PBEsol on r2SCAN geometries gives Ti impurity in cubic RhAl (rhodium aluminide) (Pm-3m) (chemical potentials bounded by the elemental phases or spontaneous vacancy formation, competing compounds not considered) (remark: the same calculation in r2SCAN missed its lab check; this route is in doubt) an equilibrium activation energy for diffusion by the Rh vacancy mechanism, relative to its most stable site (Rh-rich limit) of 9.42 eV and an equilibrium activation energy Q for diffusion via Rh vacancies in the Al-rich limit, measured from its lowest-energy site of 3.61 eV.